## tetragonal Cs2CaP4O12 (space group I-4, No. 82)
r²SCAN shifted to the HSE06 gap results
refractive index in the long-wavelength limit: 1.57
optical dielectric constant: 2.47
n at 589 nm: 1.58
birefringence Δn at long wavelengths: 0.018
birefringence (λ = 589 nm): 0.019
νd: 77

## Ba(N3)2 (space group P21/m)
r²SCAN shifted to the HSE06 gap results
refractive index in the long-wavelength limit: 1.88
optical dielectric constant: 3.52
n at 589 nm: 1.93
birefringence Δn at long wavelengths: 0.523
birefringence (λ = 589 nm): 0.578
νd: 25

## tetragonal K2MoBr6 (space group I4/m, No. 87)
r²SCAN+U+rVV10 shifted to the HSE06 gap results
refractive index in the long-wavelength limit: 2.18
optical dielectric constant: 4.73
n at 589 nm: 1.54
birefringence Δn at long wavelengths: 0.326
birefringence (λ = 589 nm): 0.699
energy at which direct absorption first reaches 1 per micrometre: 1.53 eV

## rhombohedral LiSrSeCl (space group R-3m, No. 166)
r²SCAN+rVV10 shifted to the HSE06 gap results
refractive index in the long-wavelength limit: 1.94
optical dielectric constant: 3.76
n at 589 nm: 2.00
birefringence Δn at long wavelengths: 0.026
birefringence (λ = 589 nm): 0.031
νd: 22